DFT results

Task: estimate the r2SCAN result for Ni$_{5}$Co$_{3}$O$_{16}$ (R$\bar{3}$m) (remark: the magnetic order is undecided).
Answer: largest atomic moment 0.69 μB, magnetisation 0.14 T, size of the spin polarisation at Fermi level 100 % and lead of parallel spins over the best other order -1 meV per magnetic atom

Task: estimate the r2SCAN+rVV10 result for NaIn$_{3}$Se$_{3}$ (Pnnm).
Answer: calculated band gap 1.04 eV

Q: What does r2SCAN+DMFT at 600 K with a fixed double counting give for Fe$_{2}$Co$_{3}$Al (P$\bar{3}$m1) (double counting: fixed, kelvin: 600)?
A: The magnetic ions' share of the states at the poorer edge of the gap by DMFT, taken as 0 if there is no gap or a wide band sets it is 0.00 %.

Q: What does r2SCAN give for NaRh$_{5}$P$_{3}$ (Cmcm)?
A: The net moment is 0.00 μB/atom.